Computed values

According to r²SCAN+rVV10, Ca3CdBr6Cl2 (C2/m) has a heat of formation of -2.09 eV/atom.
According to r2SCAN, Rb4K3AgF8 (R-3m) has a heat of formation of -2.66 eV/atom.
At the r2SCAN level, LiTlSiF6 (P312) shows a heat of formation of -3.11 eV/atom.
According to r²SCAN+rVV10, NaAgBrCl (P-6m2) has a heat of formation of -1.19 eV/atom.
According to r²SCAN+U, double perovskite Ba2NiMoO6 has a heat of formation of -2.49 eV/atom.
According to r2SCAN, thorium diarsenide (ThAs2) (Pnma) has a heat of formation of -1.22 eV/atom.
At the r²SCAN+rVV10 level, C5H8N6OS2 (P-1) shows a heat of formation of -0.14 eV/atom.
According to r2SCAN, V4Cr3Ni (Pmmm) has a heat of formation of -0.04 eV/atom.
According to r²SCAN+U+rVV10, KSrCu2Cl6 (P-1) has a heat of formation of -1.57 eV/atom.
According to r2SCAN, Sr2Mg2Al15 (R-3m) has a heat of formation of -0.11 eV/atom.
At the r2SCAN level, Y5Ru2In2 (Cmce) shows a heat of formation of -0.41 eV/atom.
According to r2SCAN, Ni4Pd4Pt (I4/mmm) has a heat of formation of 0.00 eV/atom.
According to r²SCAN+U, CrTi2V3(PO4)6 (P1) has a heat of formation of -2.61 eV/atom.
According to r2SCAN, Ti2CrIr (Fm-3m) has a heat of formation of -0.58 eV/atom.
At the r2SCAN level, MgIn4Bi (Cmcm) shows a heat of formation of 0.02 eV/atom.
According to r2SCAN, LaMnNiGe2 (I-4m2) has a heat of formation of -0.67 eV/atom.
According to r²SCAN+rVV10, Cs2ZrSb2 (Ibam) has a heat of formation of -0.68 eV/atom.
At the r²SCAN+rVV10 level, Sr4IrCl3 (P2/c) shows a heat of formation of -1.64 eV/atom.
At the r²SCAN+rVV10 level, C11H11NO5 (P-1) shows a heat of formation of -0.25 eV/atom.
According to r2SCAN, CaLa2Al (P4/mmm) has a heat of formation of -0.16 eV/atom.
At the r²SCAN+rVV10 level, TlU2Se6 (Immm) shows a heat of formation of -1.15 eV/atom.
According to r2SCAN, Hf2OsH2 (I4/mmm) has a heat of formation of -0.66 eV/atom.
According to r2SCAN, Ba8InGa2 (Imm2) has a heat of formation of -0.30 eV/atom.
According to r²SCAN+rVV10, Na2EuInSb2 (Pmc2_1) has a heat of formation of -0.66 eV/atom.